DFT results

| Compound | Space group | System | Method | Remark | Result |
|---|---|---|---|---|---|
| OTi | #189 | Ge_Ti (6-fold site), 1 out of 18 | r2SCAN+SOC | - | density of states within about 0.4 eV of the Fermi level 0.176 states/eV per atom |
| Mg3Zn3SeO5 | R32 | - | r2SCAN meta-GGA | doubtful: the cell and its end members may not have kept one structure | energy of mixing from MgZnO2 and MgZnSe2 in the P-6m2 structure 169.4 meV/atom |
| Sr2MgIr3Sb4 | C222 | Pd substituting for Ir (4-fold site), 1 in 9 | GGA-PBEsol | - | density of states within about 0.4 eV of the Fermi level 0.466 states/eV per atom |
| InGa4PAs4 | R3m | (11-20) surface, 6.0 Å film | r2SCAN meta-GGA | - | ionization energy 5.32 eV |
| AgAs2LiRa | #119 | - | HSE06 hybrid DFT | - | calculated band gap 0.00 eV |
| Ga2PdPtTi2 | #187 | - | r2SCAN meta-GGA | - | density of states within about 0.4 eV of the Fermi level 0.641 states/eV per atom |
| In3La12Mg | #123 | V_La^{0} (site 4 of 5), 32-site supercell, all Δμ = 0 relative to the elemental phases | r2SCAN+SOC | doubtful: it includes the strain energy of another functional's geometry | formation energy 1.29 eV |
| Pb5Ge3O11 | P3 | Bi substituting for Pb (site 7 of 9), 1 in 15 | GGA-PBEsol | doubtful: the moment doesn't fit the electron count, so bands are partly filled on this k-mesh | net spin moment of the cell 0.501 μB; largest spin moment on one atom 0.006 μB |
| rock-salt CNb | #225 | - | r2SCAN meta-GGA | - | density of states within about 0.4 eV of the Fermi level 0.348 states/eV per atom |
| Zn2Si3O8 | C2/m | neutral Si-on-Zn antisite, 26-atom cell, from the pure elements | GGA-PBEsol | - | formation energy 1.08 eV |
| Mg12S10SeTe | #5 | - | TPSS | doubtful: it includes the strain energy of another functional's geometry | formation energy -1.42 eV per atom |
| Si5C | P2/m | neutral Si vacancy (site 3 of 5), 24-atom cell | GGA-PBEsol | - | density of states within about 0.4 eV of the Fermi level 0.215 states/eV per atom |
| PbSnS2 | C2/m | (010) surface, 8.2 Å film | GGA-PBEsol | - | electron affinity 3.47 eV |
| MgHf2C | R3m | (11-20) surface, 8.1 Å film | r2SCAN meta-GGA | - | density of states within about 0.2 eV of the Fermi level 0.636 states/eV per atom |
| hexagonal GaO3Y | #185 | Re_Ga, 1 out of 6 | SCAN+rVV10 | doubtful: it includes the strain energy of another functional's geometry | substitution energy 4.56 eV |
| Cd2SnZn2Te5 | Cm | - | HSE06 hybrid DFT | - | calculated widest gap near the Fermi level 1.458 eV; calculated gap between filled and empty levels 1.458 eV |
| CoNiSi2V2 | #166 | - | GGA-PBEsol | - | elastic constant C13 153.8 GPa; elastic constant C33 240.3 GPa; elastic constant C44 92.10 GPa; largest spin moment on one atom 0.409 μB; Poisson's ratio (Hill average) 0.353; longitudinal speed of sound in a polycrystal 6.797 km/s |
| CGe3Si | #12 | B_C, 1 out of 6 | HSE06 hybrid DFT | - | density of states within about 0.4 eV of the Fermi level 0.100 states/eV per atom |
| Br3CaIn | - | film, in (010) orientation,, around 14 Å in thickness | DFT-LDA | - | ionization energy 5.88 eV |
| Ga2Ir2Ta2Zr | #166 | (10-11) facet, 7.4 Å slab | GGA-PBEsol | - | density of states within about 0.2 eV of the Fermi level 0.726 states/eV per atom |
| AgCNTe | #58 | - | GGA-PBEsol | - | hole mass (harmonic mean over directions) 0.414 m_e |
| BaCaAu10 | Pmmm | neutral Au vacancy (site 2 of 5), 24-atom cell | r2SCAN meta-GGA | - | mean outward shift of the defect site's first shell of neighbours -0.021 Å; largest shift of a host atom 0.315 Å |
| MnTa | - | film, in (110) orientation,, roughly 13 Å in thickness, outermost Mn sites occupied by Ru | rMS-RPBEl | - | calculated band gap 0.00 eV |
| H2SSeY2 | #164 | (11-20) facet, 3.8 Å slab | optB88-vdW | - | ionization energy 5.95 eV |